HSE06 ΔSCF run on model 2 of SiO2 on polar 4H-SiC surfaces, Si atom (bonded to 3 C at 1.81 Å; 0.0 Å from the defect's centre; 1.1 Å into the 4H-SiC from the interface at the Si face (0001) of 4H-SiC) at a Si dangling bond (backed by three C) (charge +1; 1.1 Å into the 4H-SiC from the interface at the Si face (0001) of 4H-SiC) in a stack (remark: atoms' shifts narrowly missed their lab check; one small model of the interface; the frozen core made Si's shifts 12% too large in test molecules) finished: EB(Si 2p) − ⟨EB⟩(Si 2p inside defect-free 4H-SiC) = 1.67 eV
CCSD(T)//ωB97X-D3(BJ) run on TaCl3⁺ formation from gas-phase TaFCl3 (e⁻ + TaFCl3 → TaCl3⁺ + F + 2e⁻) (remark: not checked against measurements) finished: thermodynamic threshold energy at 0 K = 13.39 eV
DFT-HSE06 run on β-silicon nitride, Mn replacing Si (Mn_Si), charge +1, spin 1, about Cs symmetry, nucleus: Si with 4 N at 1.72 to 1.76 Å, 3.09 Å from the atom with the most spin, mean of 2 alike finished: net unpaired spin inside the atomic Voronoi polyhedron = 0.007 electrons, Ns↑ − Ns↓ in the atom's PAW sphere = 0.002 electrons, PAW-sphere p spin population of the atom = 0.003 electrons, atomic d spin population ρd (PAW sphere) = 0.002 electrons
DFT-PBEsol run on rutile TiO2 with 2 Ga for Ti and 2 interstitial H in 8 formula units, lowest arrangement found, stress-free, space group P1, the ideal rutile cell's axes a ≤ b, single domain at 0 K and fixed strain (remark: the same calculation in r2SCAN+rVV10 missed its lab check; undoped rutile TiO2 comes out much too soft) finished: lowest principal static dielectric constant = 47.8, intermediate principal value of the static permittivity tensor = 56.4, maximum principal static relative permittivity = 101
DFT-r2SCAN run on Zr5Sn3P (P63/mcm) finished: lattice parameter along the a axis = 8.599 Å, lattice parameter c = 5.959 Å
DFT-r2SCAN run on amorphous InGaZnO4 with a low mass density of 4.75 g cm⁻³, In atom (neighbours O at 2.03, 2.08, 2.10, 2.27 and 2.34 Å; nearest metal Zn at 2.93 Å; 2.61 Å from the defect) at interstitial H (charge +1; as a hydroxyl; nearest metals In at 2.6 Å, In at 2.6 Å, In at 3.0 Å, Ga at 3.0 Å and Zn at 3.3 Å) (remark: not checked against measurements; a learned potential made the glass; without the cell's charged background, about 0.2 eV higher per unit of positive charge; with the core hole its sign may differ) finished: initial-state indium 1s core-electron binding energy minus its mean value in the film without defects = 0.11 eV, initial-state In 1s core-level shift (CLS) from the same atom's binding energy in the pristine structure = 0.43 eV
ωB97M-V//r2SCAN+rVV10 run on N2H4 on clean anatase TiO2(101), molecular adsorbate, areal density 0.86 nm⁻² finished: adsorption energy E_ads (negative = exothermic) = -1.40 eV
B3LYP-D4/C-PCM with no outer waters run on [Zn(CH2N5)(OH)(H2O)2](aq), distorted tetrahedral, singlet, ligand bound by 1 ring N; ligand, in any protonation state: 5-aminotetrazolate finished: bond length r(O-H) at the H bearing the most positive charge = 0.972 Å, vibrational ZPE = 301.4 kJ/mol, co-ordination number of the zinc centre = 4
DFT-r2SCAN run on 4H-silicon carbide, carbon–silicon divacancy (V_C–V_Si), hk pair with h on the Si sublattice and k on the C sublattice, net magnetic moment 1 μB when the charge is +1 and 2 μB when it is 0 (remark: the spin is unsure; may be a broken-symmetry spin state; such energies were too low in their lab check) finished: classical (Franck-Condon) emission energy for radiative electron capture at charge +1 = 1.73 eV, optical ionization energy (vertical) for electron detrapping from charge 0 = 2.22 eV, vertical emission energy for radiative capture of a hole by the defect in charge state 0 = 0.39 eV, vertical valence-band-to-defect transition energy, initial charge +1 = 0.88 eV
ωB97M-V//ωB97X-D3(BJ) run on gas-phase ligand-exchange reaction Ga(CH3)3 + SiH2Cl2 → Ga(CH3)2Cl + SiH2ClCH3 finished: Eckart tunneling correction factor for the highest transition state at 100 °C = 1, Eckart tunneling correction factor for the highest transition state at 200 °C = 1, Eckart tunneling correction factor for the highest transition state at 300 °C = 1, Eckart tunneling correction factor for the highest transition state at 400 °C = 1
r2SCAN+rVV10 run on Ti(NMe2)4 adsorbed on fluorinated monoclinic ZrO2(-111), with 18.0 F per nm², molecular adsorbate, areal density 0.75 nm⁻² (remark: not checked against measurements; the surface is metastable, as it has a lower form; a bond of the surface opens) finished: adsorption energy E_ads (negative = exothermic) = -1.25 eV
r2SCAN+rVV10 run on dried a-SiO2 with strained, exposed Si atoms and 1.4 free OH groups per nm², Ga atom (in C4H10Ga; bonded to 2 C, and to O of the surface) of reacted GaEt3 (split into C4H10Ga (on O) and C2H5 (on Si)), θ = 0.69 nm⁻² (remark: one small patch, and a learned potential made the glass; the surface is metastable, as it has a lower form; other products may be lower) finished: length of the shortest gallium–carbon bond = 1.94 Å, Ga-C bond length (max) = 1.96 Å, d(Ga–O_surf) = 1.83 Å, z coordinate relative to the highest non-hydrogen atom of the slab without adsorbate = 0.2 Å
ωB97X-D3(BJ) run on gas-phase abstraction Ru(C2H5)Cp(CO)2 + H → Ru(C2H4)Cp(CO)2 + H2 finished: molar activation entropy from infinitely separated reactants along the doublet reaction path at 1 bar and 298 K = -95.1 J/(mol K), ΔZPE‡ (doublet, relative to separated reactants) = -6.9 kJ/mol
B2GP-PLYP-D3(BJ)//ωB97X-D3(BJ) run on gaseous AlMe2(NMe2), name: (dimethylamido)dimethylaluminium finished: first vertical ionization energy = 8.16 eV
PBE0-D3(BJ)//ωB97X-D3(BJ) run on gas-phase dissociative ionization e⁻ + 4-MeC6H4NH2 → C7H7⁺ (SMILES Cc1cc[c]cc1) + NH2 + 2 e⁻, parent molecule: 4-methylaniline finished: thermodynamic threshold energy at 0 K = 12.52 eV
ωB97M-V/SMD//B3LYP-D4 run on the aqueous cleavage of the In-P bond of In(OH)2(H2O)-PH2 (a cluster model of InP) by acetic acid, 3 further explicit waters, etchant at 1 mol/L, a path on which the metal first binds the new group (remark: this method missed its lab check; the metal has fewer neighbors than in many solids, so may react far more easily than its film; the metal may hold too few waters; ωB97M-V's barriers on metals are below measured ones) finished: overall free-energy barrier ΔG‡ (25 °C, largest climb from the reactants or any earlier minimum) = 101.4 kJ/mol, log10 of the Eyring rate constant per bond (s⁻¹) at 25 °C and 1 M etchant = -5.0
r2SCAN+rVV10 on r2SCAN geometries run on excess Ru atom in non-crystalline Al3O3N, q = 0, average of the lowest-energy sites of the cells (remark: not checked against measurements; a learned potential made the glass) finished: heat of solution relative to bulk Ru = 4.15 eV, solution energy (atomic Ru reference) = -2.52 eV
scalar-relativistic MP2 run on an isolated pair of neutral Ti and Ru atoms, lowest electronic state found, classical scattering by the repulsive part of the potential, by centre-of-mass energy (remark: not checked against measurements; less sure, as one determinant describes the pair poorly; far from CCSD(T), as second order isn't enough) finished: MTCS at 100 eV = 3.51 Å², MTCS at 300 eV = 2.33 Å², MTCS at 1000 eV = 1.34 Å², MTCS at 3000 eV = 0.685 Å²
DD-PBE0 on HSE06 geometries run on diamond cubic silicon (Fd-3m), Co at an interstitial site (Co_i), charge +1, spin 1, about Td symmetry, nucleus: Si with 4 Si at 2.35 to 2.39 Å and 1 Co at 2.43 Å, 2.43 Å from the atom with the most spin, mean of 4 alike finished: net unpaired spin inside the atomic Voronoi polyhedron = 0.044 electrons
HISS run on w-aluminum nitride, B replacing Al (B_Al), spin-polarized, total moment 1 μB at charge state +1 and 0 μB at charge state 0 (remark: the carrier changes its orbital on the way; from an extrapolated curve; such barriers missed their lab check, and real ones can be far lower) finished: Marcus barrier height for electron trapping at the defect with charge +1 = 1.67 eV, classical hole trapping barrier from configuration-coordinate potential energy curves, defect charge 0 before capture = 0.23 eV, Marcus barrier for hole capture in charge state 0 = 0.07 eV
DFT (LDA) run on an antiparallel bilayer of MgCl2 on H-MoTe2 sliding from AbA BaC to AbA CbA stacking, sites lettered from the bottom, anions in capitals, strained to a common lattice (remark: not checked against measurements; the LDA lacks long-range dispersion) finished: layer-layer binding energy in the AbA BaC registry = 7.88 meV/Å²
DFT-r2SCAN run on aluminum (Fm-3m), (111) cleavage with Zn replacing Al atoms at the fracture plane, 1 Zn per 4 primitive in-plane unit cells (planar density 3.63 × 10¹⁴ cm⁻²), electrically neutral cell, cleaved between layers initially 2.30 Å apart, Zn on the relaxed fracture surface finished: work function Φ (of the face with Zn) = 4.1 eV
r2SCAN+rVV10 run on Mn ad-cluster of 2 atoms on W(110), energetically best arrangement flat on the substrate finished: minimum intra-cluster Mn-Mn bond length = 2.82 Å, nearest-neighbor distance to a surface W atom = 2.58 Å, cluster net charge from Bader analysis = 0.50 e, net spin magnetisation of the cluster by Hirshfeld partitioning = 8.4 μ_B, cluster/support interaction energy with the isolated cluster kept at its adsorbed geometry (positive for attraction) = 6.68 eV
transition-state theory with Eckart tunneling on PBE0-D3(BJ)//ωB97X-D3(BJ) run on protonolysis reaction MoCl5(g) + H2O2(g) → Mo(OOH)Cl4(g) + HCl(g) (remark: the same calculation in ωB97M-V missed its lab check on rates) finished: log₁₀ of the second-order rate constant (cm³ molecule⁻¹ s⁻¹) in the infinite-pressure limit at 100 °C = -16.7, log₁₀ of the second-order rate constant (cm³ molecule⁻¹ s⁻¹) in the infinite-pressure limit at 200 °C = -16.3, log₁₀ of the second-order rate constant (cm³ molecule⁻¹ s⁻¹) in the infinite-pressure limit at 300 °C = -15.9, log₁₀ of the second-order rate constant (cm³ molecule⁻¹ s⁻¹) in the infinite-pressure limit at 400 °C = -15.7